DFT results

the mean of r2SCAN and BEEF-vdW predicts that chemisorbed oxygen on Rh/Re(0001) capped with one monolayer of Re has an energy of adsorption of oxygen at 1/4 ML surface coverage of -3.60 eV, a differential O adsorption energy from 1/4 to 1/2 ML of -3.36 eV, a differential adsorption energy of oxygen on going from 1/2 to 1 monolayer of -3.07 eV, a Δφ(θ = 1/4 ML) of -0.11 eV, a surface-normal vibrational wavenumber of O at 1/4 ML of 519 1/cm and an energy cost of switching the first and second atomic layers with O on the surface of 0.28 eV atom⁻¹. RPA (VASP) gives O/Pd/Pd/Pt(111) an energy of adsorption of oxygen at 1/4 ML surface coverage of -1.19 eV. the mean of r2SCAN and BEEF-vdW predicts that O on the Os(0001)-supported Ir monolayer with an interlayer of Pt has an energy of adsorption of oxygen at 1/4 ML surface coverage of -2.04 eV, a differential O adsorption energy from 1/4 to 1/2 ML of -1.50 eV, a differential adsorption energy of oxygen on going from 1/2 to 1 monolayer of -0.45 eV, a Δφ(θ = 1/4 ML) of 0.16 eV, a surface-normal vibrational wavenumber of O at 1/4 ML of 514 1/cm and an energy cost of switching the first and second atomic layers with O on the surface of -0.023 eV atom⁻¹. r2SCAN (our DFT code, four layers) predicts that an oxygen adlayer on a Cu(111) slab strained by +5% has an energy of adsorption of oxygen at 1/4 ML surface coverage of -2.01 eV. BEEF-vdW (VASP, free layers: 2, k points: 12, layers: 4) predicts that O/Sc/Sc/Zr(0001) has an energy of adsorption of oxygen at 1/4 ML surface coverage of -6.14 eV and a differential O adsorption energy from 1/4 to 1/2 ML of -6.11 eV. HSE06 (our DFT code, cutoff ev: 520, free layers: 2, k points: 12, layers: 4) predicts that O on the Pd(111)-supported Tc monolayer with an interlayer of Pt has an energy of adsorption of oxygen at 1/4 ML surface coverage of -3.96 eV and a Δφ(θ = 1/4 ML) of -0.09 eV. BEEF-vdW (VASP) predicts that the O/Os(1 ML)/Rh/Os(0001) system subjected to +4% strain has an energy of adsorption of oxygen at 1/4 ML surface coverage of -3.01 eV. HSE06 (our DFT code, free layers: 2, k points: 12, layers: 4) predicts that oxygen on +0.8%-strained Mo_ML/Rh/Ir(111) has an energy of adsorption of oxygen at 1/4 ML surface coverage of -4.44 eV and a Δφ(θ = 1/4 ML) of -0.28 eV. the mean of r2SCAN and BEEF-vdW predicts that oxygen on a monolayer of Mo on Pt(111) has an energy of adsorption of oxygen at 1/4 ML surface coverage of -4.24 eV, a differential O adsorption energy from 1/4 to 1/2 ML of -4.22 eV, a differential adsorption energy of oxygen on going from 1/2 to 1 monolayer of -3.85 eV, a Δφ(θ = 1/4 ML) of -0.22 eV, a surface-normal vibrational wavenumber of O at 1/4 ML of 503 1/cm and an energy cost of switching the first and second atomic layers with O on the surface of 0.85 eV atom⁻¹. r2SCAN (VASP, four layers) gives oxygen on a monolayer of Mo on W(110) at +1% strain an energy of adsorption of oxygen at 1/4 ML surface coverage of -4.50 eV and a surface-normal vibrational wavenumber of O at 1/4 ML of 484 1/cm. r2SCAN (VASP, four layers) gives oxygen on +3%-strained Ti_ML/Pt/Pd(111) an energy of adsorption of oxygen at 1/4 ML surface coverage of -6.90 eV. HSE06 (our DFT code) gives oxygen on Au(111) at -2% strain an energy of adsorption of oxygen at 1/4 ML surface coverage of 0.80 eV and a Δφ(θ = 1/4 ML) of 0.73 eV. r2SCAN (VASP, free layers: 3, k points: 12, layers: 6, spin orbit: False) gives the O/Tc(1 ML)/Re/Tc(0001) system subjected to +1% strain an energy of adsorption of oxygen at 1/4 ML surface coverage of -3.95 eV and a surface-normal vibrational wavenumber of O at 1/4 ML of 516 1/cm. r2SCAN (VASP, free layers: 2, k points: 12, layers: 4) gives oxygen on a monolayer of Rh on Rh on Ru(0001) an energy of adsorption of oxygen at 1/4 ML surface coverage of -2.29 eV, a differential O adsorption energy from 1/4 to 1/2 ML of -1.50 eV and a differential adsorption energy of oxygen on going from 1/2 to 1 monolayer of -0.8 eV. the mean of r2SCAN and BEEF-vdW predicts that oxygen on +2%-strained Ir_ML/Ru/Rh(111) has an energy of adsorption of oxygen at 1/4 ML surface coverage of -1.54 eV, a Δφ(θ = 1/4 ML) of 0.16 eV and an energy cost of switching the first and second atomic layers with O on the surface of -0.33 eV atom⁻¹. RPA (VASP, free layers: 2, layers: 4) gives an oxygen adlayer on a Re(0001) slab strained by +3% an energy of adsorption of oxygen at 1/4 ML surface coverage of -3.85 eV. BEEF-vdW (VASP) gives oxygen on a monolayer of Re on Os on Ru(0001) at +0.6% strain an energy of adsorption of oxygen at 1/4 ML surface coverage of -3.30 eV, a differential O adsorption energy from 1/4 to 1/2 ML of -3.11 eV and a differential adsorption energy of oxygen on going from 1/2 to 1 monolayer of -2.74 eV. RPA (VASP, free layers: 2, k points: 16, layers: 4) predicts that oxygen on +1%-strained Pd_ML/Ir/Rh(111) has an energy of adsorption of oxygen at 1/4 ML surface coverage of -1.13 eV. r2SCAN (our DFT code, four layers) gives oxygen on a monolayer of Re on Re on Ag(111) at -2% strain an energy of adsorption of oxygen at 1/4 ML surface coverage of -3.93 eV. the mean of r2SCAN and BEEF-vdW predicts that atomic oxygen on the Ru monolayer supported on Ag(111) has an energy of adsorption of oxygen at 1/4 ML surface coverage of -4.06 eV, a differential O adsorption energy from 1/4 to 1/2 ML of -3.46 eV and an energy cost of switching the first and second atomic layers with O on the surface of 1.2 eV atom⁻¹. BEEF-vdW (VASP) gives O* on the Pt(111)-supported Re monolayer with +3% applied strain an energy of adsorption of oxygen at 1/4 ML surface coverage of -3.71 eV and a differential O adsorption energy from 1/4 to 1/2 ML of -3.36 eV. r2SCAN (VASP, free layers: 3, k points: 12, layers: 6) gives an oxygen adlayer on a Co(0001) slab strained by +2% an energy of adsorption of oxygen at 1/4 ML surface coverage of -2.85 eV, a differential O adsorption energy from 1/4 to 1/2 ML of -2.05 eV and a differential adsorption energy of oxygen on going from 1/2 to 1 monolayer of -1.14 eV. the mean of r2SCAN and BEEF-vdW gives an oxygen adlayer on an Ag(111) slab strained by +2% an energy of adsorption of oxygen at 1/4 ML surface coverage of -0.45 eV, a differential O adsorption energy from 1/4 to 1/2 ML of 0.48 eV, a differential adsorption energy of oxygen on going from 1/2 to 1 monolayer of 1.52 eV, a Δφ(θ = 1/4 ML) of 1.15 eV, a surface-normal vibrational wavenumber of O at 1/4 ML of 347 1/cm and an energy cost of switching the first and second atomic layers with O on the surface of 0.00 eV atom⁻¹. the mean of r2SCAN and BEEF-vdW predicts that oxygen on a monolayer of Tc on Ir on Re(0001) at +6% strain has an energy of adsorption of oxygen at 1/4 ML surface coverage of -4.10 eV, a differential O adsorption energy from 1/4 to 1/2 ML of -3.65 eV, a differential adsorption energy of oxygen on going from 1/2 to 1 monolayer of -3.19 eV, a Δφ(θ = 1/4 ML) of 0.11 eV, a surface-normal vibrational wavenumber of O at 1/4 ML of 434 1/cm and an energy cost of switching the first and second atomic layers with O on the surface of 0.60 eV atom⁻¹.